Computed values

| crystal | symmetry | system | method | remark | result |
|---|---|---|---|---|---|
| MgZnSe2 | P-4m2 | interstitial K, an ordered alloy | hybrid DFT (HSE06) | the carriers may be the host's own; a lower state may be missing; the host's gap may be too narrow; this method missed its lab check | transition level ε(+1/0) measured from the VBM 2.67 eV; transition level ε(+1/0) measured down from the CBM 0.27 eV |
| low quartz (silica) | - | S-on-O substitution complexed with an Al-on-Si substitution, in its lowest form at each charge | hybrid DFT (HSE06) | not checked against measurements | transition level ε(+1/0) measured from the VBM 1.68 eV; ∂(ε(+1/0) − E_VBM)/∂P 163 meV/GPa; pressure coefficient of E_C − ε(+1/0) -58 meV/GPa |
| zinc orthostannate (Zn₂SnO₄) | P4₁22, tetragonal | Be-on-Zn substitution, on the 4a site with 6 O neighbours at a mean 2.13 Å | hybrid DFT (HSE06) | a charge may not be stable; the host's gap may be too narrow | transition level ε(+1/0) measured from the VBM 0.44 eV; transition level ε(+1/0) measured down from the CBM 2.87 eV |
| ordered Ga₀.₈₇₅Al₀.₁₂₅As | F4̄3m, cubic | C-on-Ga substitution, an ordered alloy, on the 4a site with 4 As neighbours at a mean 2.46 Å | G0W0 from r²SCAN + r²SCAN relaxation energies | spin-orbit coupling matters here, and is left out; not converged with the cell's size; not checked against measurements | transition level ε(+1/0) measured from the VBM 1.18 eV; transition level ε(0/−1) measured from the VBM 1.34 eV |
| rhombohedral LaAlO3 | R-3c | interstitial F | hybrid DFT (HSE06) | r2SCAN misplaces the host's 4f levels; a lower state may be missing; the host's gap may be too narrow; this method missed its lab check | transition level ε(+1/−1) measured from the VBM 2.54 eV; transition level ε(+1/−1) measured down from the CBM 2.94 eV |
| boron nitride (BN) | F4̄3m, cubic | Pd-on-B substitution | r²SCAN with HSE06 band edges | less sure for a partly filled d or f shell; the host's gap may be too narrow | transition level ε(+1/0) measured from the VBM 1.62 eV; transition level ε(+1/0) measured down from the CBM 4.17 eV; transition level ε(0/−1) measured from the VBM 3.54 eV; transition level ε(0/−1) measured down from the CBM 2.25 eV; transition level ε(−1/−2) measured from the VBM 4.73 eV; transition level ε(−1/−2) measured down from the CBM 1.06 eV |
| rhombohedral molybdenum disulfide | - | vanadium-on-Mo substitution | r²SCAN+rVV10 with HSE06 band edges + a hydrogenic model with r²SCAN's band mass | less sure for a partly filled d or f shell; this method missed its lab check | transition level ε(0/−1) measured from the VBM 0.08 eV; transition level ε(0/−1) measured down from the CBM 1.34 eV |
| cubic yttrium oxide | - | Cl-on-O substitution, net spin 0 μB at charge +1 and 1 μB at charge 0 | hybrid DFT (HSE06) | - | transition level ε(+1/0) measured from the VBM 4.88 eV; transition level ε(+1/0) measured down from the CBM 0.77 eV |
| aluminum nitride (AlN) | - | Hf-on-Al substitution complexed with a Ge-on-Al substitution, in its lowest form at each charge | DFT (r2SCAN) | not checked against measurements | transition level ε(−1/−2) measured from the VBM 4.77 eV; ∂(ε(-1/-2) − E_VBM)/∂P 14 meV/GPa; pressure coefficient of E_C − ε(-1/-2) 28 meV/GPa |
| zinc-blende GaAs | F-43m | Au on Ga's site, net spin 1 μB at charge -1 and 0 μB at charge -2 | DFT (r2SCAN) | this method missed its lab check | transition level ε(−1/−2) measured from the VBM 0.61 eV; transition level ε(−1/−2) measured down from the CBM 0.34 eV |
| gallium nitride (GaN) | - | Ga vacancy complexed with a Be-on-Ga substitution, net spin 1 μB at charge +1 and 0 μB at charge 0, in a metastable form at charge 0 | DFT (r2SCAN) | the same atoms are lower as another defect; this method missed its lab check | transition level ε(+1/0) measured from the VBM 1.18 eV; transition level ε(+1/0) measured down from the CBM 1.19 eV |
| zinc-blende InP | F-43m | interstitial In, net spin 0 μB at charge +3 and 1 μB at charge +2 | hybrid DFT (HSE06) | - | transition level ε(+3/+2) measured from the VBM 0.62 eV; transition level ε(+3/+2) measured down from the CBM 0.73 eV |